rev-vdW-DF2 gives EtSH adsorbed on bare CoSi2(111), ending in a Si-Co-Si trilayer (undissociated, 0.91 molecules/nm²) a d_min(S_ads-Co_surf) of 2.25 Å.